Calculated properties

the gas-phase reaction CoCl2(PMe3) → CoCl2 + PMe3 by a collision-limit estimate on r2SCAN-D4//PBE0-D3(BJ) (remark: not checked against measurements; a ground state's spin is unsure) -> upper bound on log10(k∞/s⁻¹) at 200 °C 1.6, upper bound on log10(k∞/s⁻¹) at 300 °C 4.2, upper bound on log10(k∞/s⁻¹) at 400 °C 6.1
gas-phase reaction MoOCl4 + SiH3OH → Mo(OSiH3)(OH)Cl4, second reactant: a molecular model of a lone silanol, in its smallest model; surface modeled: silica by transition-state theory with Eckart tunneling on ωB97M-V//ωB97X-D3(BJ) (ωB97X-V for some structures) (remark: not checked against measurements) -> log10 of the high-pressure-limit rate constant (cm³ molecule⁻¹ s⁻¹) at 100 °C -29.3, log10 of the high-pressure-limit rate constant (cm³ molecule⁻¹ s⁻¹) at 200 °C -26.2, log10 of the high-pressure-limit rate constant (cm³ molecule⁻¹ s⁻¹) at 300 °C -24.2, log10 of the high-pressure-limit rate constant (cm³ molecule⁻¹ s⁻¹) at 400 °C -22.7
YNi12B6 in R-3m, r2SCAN lattice parameters and atomic positions by LAK -> resistivity–mean free path product for transport along a, constant-λ approximation 14.6 ×10⁻¹⁶ Ω m², (ρ₀λ)_c, constant mean free path 12.2 ×10⁻¹⁶ Ω m², resistivity-mean free path product ρλ in the constant-λ approximation (from the orientationally averaged conductivity) 13.7 ×10⁻¹⁶ Ω m²
Si(100)-(2×1):Cl with one Cl per dimer atom, reaction SiCl4 → SiCl3* + Cl* (opening one of the surface's Si-Si bonds), 1.18 nm² of surface per supercell by r2SCAN+rVV10 (remark: this method missed its lab check on barriers) -> energy barrier with respect to the adsorbed state 3.87 eV, saddle-point energy relative to the isolated reactants 3.59 eV
superlattice of alternating (001) layers of anatase TiO2 and ZrO2, 3 and 1 cation planes in turn, stress-free, space group P21, the ideal anatase cell's axes a ≤ b, single domain at 0 K and fixed strain by LDA (remark: the same calculation in r2SCAN+rVV10 missed its lab check; the cell is polar, so this may be a frozen ferroelectric's response) -> static relative permittivity ε_r (lowest principal value) 20.8, second-largest eigenvalue of the total (electronic + ionic) dielectric tensor 110, largest eigenvalue of the static dielectric tensor 120
amorphous SiO2 with 4.1 OH per 100 Å² of surface, HfCl4 adsorbed on a full inhibitor layer of trimethoxy(phenyl)silane (bound by SiPh(OMe)3 + H* → SiC8H11O2* + CH4O; 2.1 per nm²), 1.45 nm² of surface per supercell by transition-state theory on rev-vdW-DF2//r2SCAN+rVV10 (remark: not checked against measurements; one patch of a glass that a learned potential made; the slab has a lower form; with estimated vibrations) -> Arrhenius activation energy for molecular desorption (250 °C) 1.06 eV, 150 °C rate constant for desorption as the intact molecule, as log10(k/s⁻¹) 6.1, 250 °C rate constant for desorption as the intact molecule, as log10(k/s⁻¹) 8.5, 350 °C rate constant for desorption as the intact molecule, as log10(k/s⁻¹) 10.2
vacant O site near the boundary between non-crystalline Al2O3 and non-crystalline InGaZn4O7, 1.4 Å into the amorphous InGaZn4O7 from interface 2, total charge 0, reaction: the O vacancy + H2 → 2 H on its cations by RPBE (remark: one path at one site in one model; the reactants have a lower arrangement; not checked against measurements) -> forward reaction barrier 0.83 eV, reaction energy -0.32 eV
gaseous Mo(OH)4, name: tetrahydroxomolybdenum by CCSD(T)//ωB97X-D3(BJ) (remark: not checked against measurements) -> VIE 7.89 eV, adiabatic ionization potential 7.08 eV
polar orthorhombic (Pca21) ZrO2 with Ce on 18.8% of the cation sites, stress-free, one quasi-random Zr26Ce6O64 cell, uniform polarization reversal with oxygen crossing the cation planes, through Pbcm by PBEsol (remark: the same calculation in r2SCAN+rVV10 missed its lab check; real films switch at far lower fields) -> forward-switching intrinsic E_c, from the steepest gradient of the energy–polarization path 12.7 MV/cm, intrinsic coercive field for backward switching, from the steepest slope of the energy path 12.4 MV/cm
gaseous HfF(NH3)⁺, cation of: amminefluorohafnium by ωB97M-V//ωB97X-D3(BJ) (remark: spin-contaminated) -> ground-state multiplicity 1
amorphous InGaZnO4 cooled from the melt at 270 K/ps, O atom (bonded to 1 In and 2 Ga; 3.24 Å from the defect) at an O vacancy holding one H (charge -1; as H on metal; the missing O was bonded to 2 In, 1 Ga and 1 Zn; nearest metals Ga at 1.8 Å, Zn at 1.9 Å, In at 2.3 Å, In at 3.5 Å and In at 3.6 Å) by r2SCAN (remark: such values missed their lab check; a learned potential made the glass; metals trap two of the electrons, and in HSE06 such forms are almost never as stable as charge +1; includes a lasting rearrangement of the glass) -> ¹⁷O quadrupole coupling C_Q (eQV_zz/h) 4.30 MHz, asymmetry parameter of the nuclear quadrupole interaction 0.38
gas-phase dissociation tBuNHNH2 → (CH3)2CNHNH2 + CH3, parent molecule: tert-butylhydrazine by PBE0-D3(BJ)//ωB97X-D3(BJ) (remark: not checked against measurements) -> BDE(0 K) 3.24 eV
gaseous Mg(vinyl)2, name: divinylmagnesium by ωB97X-D3(BJ) -> Hirshfeld partial charge on magnesium 0.69 e, Hirshfeld charge on each vinyl ligand -0.34 e
B19′ ZrCu, r2SCAN-optimized geometry with lattice parameters a < b < c by r2SCAN + Boltzmann transport with a constant mean free path (remark: this method missed its lab check; the lattice has imaginary phonons at 295 K in one or more functionals; the mean Hall coefficient's sign depends on the scattering that is assumed; the bands' parts of the mean Hall coefficient nearly cancel, so unequal scattering could change even its sign) -> ordinary R_H at 295 K (low-field limit, directional average, negative if electron-like) 0.183 ×10⁻¹⁰ m³/C
stack of two identically oriented 1H-MoSe2 monolayers with no lateral offset, biaxial strain of -4%, stacking sequence read from the bottom up, capital letters denote anions by optB86b-vdW (remark: not checked against measurements; sensitive to the choice of valence shells) -> energy relative to AbA BcB stacking 62.42 meV per unit cell, d_int (distance between the layers' facing atomic planes) 3.794 Å
free pair of neutral yttrium and ruthenium atoms, lowest electronic state found, relative to the separated-atom limit by scalar-relativistic PBE0 (remark: not checked against measurements) -> interaction energy at a separation of 0.7 Å 838.9 eV, interaction energy at a separation of 0.8 Å 509.2 eV, interaction energy at a separation of 0.9 Å 304.6 eV, interaction energy at a separation of 1 Å 181.4 eV, interaction energy at a separation of 1.1 Å 108.3 eV, interaction energy at a separation of 1.2 Å 64.09 eV